Simulation summary

1. Hf2NpNa3N6 (C2/m, monoclinic): r2SCAN electrons per atom (filled shells, Np 6d) 2.0, band centre from the valence band top (filled shells, Np 6d) -3.47 eV, electrons per atom (filled shells, Np 5f) 3.7, band centre from the valence band top (filled shells, Np 5f) -1.73 eV, electrons per atom (filled shells, Hf 5d) 2.0, band centre from the valence band top (filled shells, Hf 5d) -2.86 eV
2. Hf2Pd2GaSb (I-42d): r2SCAN electrons per atom (filled shells, Hf 5d) 2.9, band centre from the valence band top (filled shells, Hf 5d) -2.42 eV, electrons per atom (filled shells, Pd 4d) 9.1, band centre from the valence band top (filled shells, Pd 4d) -4.23 eV, electrons per atom (filled shells, Ga 4s) 1.2, band centre from the valence band top (filled shells, Ga 4s) -6.36 eV
3. Th3AgC (Cmcm): r2SCAN electrons per atom (filled shells, Th 6d) 2.8, band centre from the Fermi level (filled shells, Th 6d) -1.81 eV, electrons per atom (filled shells, Th 5f) 0.4, band centre from the Fermi level (filled shells, Th 5f) -1.53 eV, electrons per atom (filled shells, Ag 4d) 9.6, band centre from the Fermi level (filled shells, Ag 4d) -5.32 eV
4. MgPd2Au3 (P-1): r2SCAN electrons per atom (filled shells, Pd 4d) 9.5, band centre from the Fermi level (filled shells, Pd 4d) -2.39 eV, electrons per atom (filled shells, Au 5d) 9.8, band centre from the Fermi level (filled shells, Au 5d) -4.48 eV
5. Mo9Ni7P6 (P-1): r2SCAN electrons per atom (filled shells, Mo 4d) 5.4, band centre from the Fermi level (filled shells, Mo 4d) -3.25 eV, electrons per atom (filled shells, Ni 3d) 8.8, band centre from the Fermi level (filled shells, Ni 3d) -2.47 eV, electrons per atom (filled shells, P 3p) 3.5, band centre from the Fermi level (filled shells, P 3p) -6.01 eV
6. NdCsTe2 (R-3m, rhombohedral): r2SCAN+rVV10 electrons per atom (filled shells, Cs 5p) 6.0, band centre from the valence band top (filled shells, Cs 5p) -8.52 eV, electrons per atom (filled shells, Nd 5d) 1.8, electrons per atom (filled shells, Te 5s) 1.7, band centre from the valence band top (filled shells, Te 5s) -10.01 eV, electrons per atom (filled shells, Te 5p) 4.8
7. Cu4PdNb (F-43m, cubic): r2SCAN electrons per atom (filled shells, Nb 4d) 4.4, band centre from the Fermi level (filled shells, Nb 4d) -2.77 eV, electrons per atom (filled shells, Pd 4d) 9.3, band centre from the Fermi level (filled shells, Pd 4d) -3.44 eV, electrons per atom (filled shells, Cu 3d) 9.7, band centre from the Fermi level (filled shells, Cu 3d) -3.38 eV
8. Sn2ZnMg3 (Ibam, orthorhombic): r2SCAN electrons per atom (filled shells, Zn 3d) 10, band centre from the Fermi level (filled shells, Zn 3d) -7.77 eV, electrons per atom (filled shells, Sn 5s) 1.8, band centre from the Fermi level (filled shells, Sn 5s) -7.67 eV, electrons per atom (filled shells, Sn 5p) 4.2, band centre from the Fermi level (filled shells, Sn 5p) -2.65 eV
9. Ga9Fe4La11 (Cmmm, orthorhombic): r2SCAN electrons per atom (filled shells, Ga 4s) 1.2, band centre from the Fermi level (filled shells, Ga 4s) -6.02 eV, electrons per atom (filled shells, Ga 4p) 2.1, band centre from the Fermi level (filled shells, Ga 4p) -1.64 eV
10. Al2Mg5 (C2/m, monoclinic): r2SCAN electrons per atom (filled shells, Al 3p) 3.3, band centre from the Fermi level (filled shells, Al 3p) -2.75 eV
11. Ag3CuTi8 (P4/mmm, tetragonal): r2SCAN electrons per atom (filled shells, Ti 3d) 2.9, band centre from the Fermi level (filled shells, Ti 3d) -1.39 eV, electrons per atom (filled shells, Cu 3d) 9.7, band centre from the Fermi level (filled shells, Cu 3d) -3.56 eV, electrons per atom (filled shells, Ag 4d) 9.7, band centre from the Fermi level (filled shells, Ag 4d) -5.42 eV
12. NiPd3Si4 (P21/m): r2SCAN electrons per atom (filled shells, Ni 3d) 8.9, band centre from the Fermi level (filled shells, Ni 3d) -2.86 eV, electrons per atom (filled shells, Pd 4d) 9.2, band centre from the Fermi level (filled shells, Pd 4d) -4.71 eV, electrons per atom (filled shells, Si 3p) 2.8, band centre from the Fermi level (filled shells, Si 3p) -4.49 eV
13. Fe2ZnC (R3m): r2SCAN electrons per atom (filled shells, Fe 3d) 6.7, band centre from the Fermi level (filled shells, Fe 3d) -2.82 eV, electrons per atom (filled shells, Zn 3d) 10, band centre from the Fermi level (filled shells, Zn 3d) -7.49 eV, electrons per atom (filled shells, C 2p) 3.4, band centre from the Fermi level (filled shells, C 2p) -6.01 eV
14. Ba2YbUO6 (P-1): r2SCAN+U electrons per atom (filled shells, U 6d) 1.6, band centre from the valence band top (filled shells, U 6d) -3.84 eV, electrons per atom (filled shells, U 5f) 2.6, band centre from the valence band top (filled shells, U 5f) -1.60 eV, electrons per atom (filled shells, O 2p) 4.9, band centre from the valence band top (filled shells, O 2p) -2.86 eV
15. PdMgY2O6 (R-3, rhombohedral): r2SCAN electrons per atom (filled shells, Y 4d) 1.2, band centre from the valence band top (filled shells, Y 4d) -2.98 eV, electrons per atom (filled shells, Pd 4d) 7.8, band centre from the valence band top (filled shells, Pd 4d) -3.78 eV, electrons per atom (filled shells, O 2p) 5.0, band centre from the valence band top (filled shells, O 2p) -2.56 eV
16. Fe2CoSe4 (C2/m, monoclinic): r2SCAN electrons per atom (filled shells, Co 3d) 7.7, band centre from the Fermi level (filled shells, Co 3d) -2.00 eV, electrons per atom (filled shells, Fe 3d) 6.5, band centre from the Fermi level (filled shells, Fe 3d) -3.45 eV, electrons per atom (filled shells, Se 4p) 4.5, band centre from the Fermi level (filled shells, Se 4p) -3.65 eV